Calculations on rhombohedral Pb2InNbO6 (space group R3, No. 146) with HSE06 hybrid DFT yield a calculated direct gap E_g^dir of 3.95 eV and a crystal density of 8.58 g/cm3. Calculations on trigonal Rb6OSe2 (space group P-3m1, No. 164) with r²SCAN+rVV10 yield a calculated direct gap E_g^dir of 1.96 eV. Calculations on orthorhombic Tl8B2Se6BrCl (space group Amm2, No. 38) with r2SCAN meta-GGA yield a calculated direct gap E_g^dir of 1.65 eV. Calculations on tetragonal Rb2CdBr4 (space group I4/mmm, No. 139) with HSE06 hybrid DFT yield a calculated direct gap E_g^dir of 3.92 eV. Calculations on monoclinic Ba2Ca(BO3)2 (space group C2/m, No. 12) with r2SCAN meta-GGA yield a calculated direct gap E_g^dir of 4.81 eV. Calculations on BiAl(BO3)2 (space group R-3) with r2SCAN meta-GGA yield a calculated direct gap E_g^dir of 4.96 eV. With HSE06 hybrid DFT, we obtain for monoclinic LaBi2S4Br (space group C2/m, No. 12) a calculated direct gap E_g^dir of 2.09 eV. With r2SCAN meta-GGA, we obtain for trigonal BaBeGeO4 (space group P3, No. 143) a calculated direct gap E_g^dir of 4.79 eV. With HSE06+D3, we obtain for triclinic K5(NO2)(OH)4 (space group P1, No. 1) a calculated direct gap E_g^dir of 4.34 eV, a crystal density of 2.17 g/cm3 and a decomposition energy (negative if stable) of 38 meV per atom. Calculations on orthorhombic NaGeI3 (space group Cmc21, No. 36) with HSE06 hybrid DFT yield a calculated direct gap E_g^dir of 2.80 eV. With r²SCAN+D4, we obtain for zircon-type ScAsO4 (space group I41/amd, No. 141) a calculated direct gap E_g^dir of 4.75 eV. Calculations on triclinic SbI3Cl8 (space group P-1, No. 2) with HSE06 hybrid DFT yield a calculated direct gap E_g^dir of 2.21 eV. With HSE06 hybrid DFT, we obtain for monoclinic RhSeCl (space group C2/m, No. 12) a calculated direct gap E_g^dir of 1.97 eV. Calculations on rhombohedral NaOsCl6 (space group R-3, No. 148) with r²SCAN+rVV10 yield a calculated direct gap E_g^dir of 1.14 eV. Calculations on Ge2As2Te (space group Cmc21) with r²SCAN+D4 yield a calculated direct gap E_g^dir of 0.85 eV. With HSE06 hybrid DFT, we obtain for orthorhombic NaCaGaAs2 (space group Cmc21, No. 36) a calculated direct gap E_g^dir of 0.86 eV and a crystal density of 4.14 g/cm3. Calculations on monoclinic Li5VOF5 (space group C2/m, No. 12) with r²SCAN+U yield a calculated direct gap E_g^dir of 3.28 eV. With r2SCAN meta-GGA, we obtain for KInSiTe4 (space group I-4) a calculated direct gap E_g^dir of 1.83 eV. Calculations on orthorhombic InGa2AsP2 (space group Imm2, No. 44) with HSE06 hybrid DFT yield a calculated direct gap E_g^dir of 1.52 eV and a crystal density of 4.74 g/cm3. Calculations on orthorhombic RbSrHfF7 (space group Cmcm, No. 63) with r2SCAN meta-GGA yield a calculated direct gap E_g^dir of 7.19 eV. Calculations on rhombohedral Ba2PbMoO6 (space group R3, No. 146) with HSE06 hybrid DFT yield a calculated direct gap E_g^dir of 2.31 eV and a calculated E_gap with SO coupling of 2.20 eV. With HSE06 hybrid DFT, we obtain for tetragonal RbNbO3 (space group P4mm, No. 99) a calculated direct gap E_g^dir of 4.07 eV. Calculations on Rb2BaBeI6 (space group Cmc21) with HSE06 hybrid DFT yield a calculated direct gap E_g^dir of 4.71 eV. With HSE06+D3, we obtain for chalcopyrite AgAlS2 (space group I-42d, No. 122) a calculated direct gap E_g^dir of 3.29 eV, a crystal density of 4.03 g/cm3 and a decomposition energy (negative if stable) of -47 meV per atom. As measured, it has a band gap of 3.13 eV (chalcopyrite) and a density of 3.94 g/cm³ (chalcopyrite). With r²SCANh, we obtain for triclinic NbMoO5(OH) (space group P1, No. 1) a calculated direct gap E_g^dir of 3.37 eV and a crystal density of 4.31 g/cm3. With HSE06 hybrid DFT, we obtain for tetragonal Mn2ZnAs2 (space group P-4m2, No. 115) a calculated direct gap E_g^dir of 1.22 eV. With HSE06 hybrid DFT, we obtain for Cs4MgP2 (space group R-3m) a calculated direct gap E_g^dir of 1.50 eV. With HSE06 hybrid DFT, we obtain for orthorhombic Li2PO2N (space group Cmc21, No. 36) a calculated direct gap E_g^dir of 7.60 eV, a crystal density of 2.64 g/cm3 and a decomposition energy (negative if stable) of -7 meV per atom. With HSE06 hybrid DFT, we obtain for cubic Rb3(SeO4)F (space group P-43m, No. 215) a calculated direct gap E_g^dir of 6.02 eV. With r²SCAN+rVV10, we obtain for CuBr2 (space group C2/m) a calculated direct gap E_g^dir of 0.79 eV. Calculations on rhombohedral RbBaBr3 (space group R3c, No. 161) with r²SCAN+rVV10 yield a calculated direct gap E_g^dir of 5.01 eV. Calculations on cubic Ba2ZrTiO6 (space group Fm-3m, No. 225) with HSE06 hybrid DFT yield a calculated direct gap E_g^dir of 3.89 eV.